| Crystal | Space group | Case | Theory | ⟨d_NN⟩ (dopant site, 8-fold coordination) [angstrom] | Relative change in volume per atom [%] |
|---|---|---|---|---|---|
| Tl2PdCl4 | P4/mmm, No. 123 | substitutional Zn on the Tl site, 1-in-8 replacement | DFT (PBE) | 2.884 | 0.079 |
| AuGa | Pnma, No. 62 | substitutional Si on the Ga site, 6.25% Si substitution | DFT (PBE) | 2.746 | -0.337 |